DFT results

Task: estimate the r2SCAN result for SnTa$_3$S$_6$ (No. 193).
Answer: bulk resistivity times mean free path along the axis where the product is largest 607 ×10⁻¹⁶ Ω m²